DFT results

Calculations on Pb<sub>2</sub>Sn<sub>3</sub>SeTe<sub>4</sub> [C2/m] with r²SCAN+rVV10 (remark: doubtful: it includes the strain energy of another functional's geometry) yield a mixing energy relative to Pb<sub>5</sub>SeTe<sub>4</sub> and Sn<sub>5</sub>SeTe<sub>4</sub> in the C2/m structure of 4.166 meV atom⁻¹.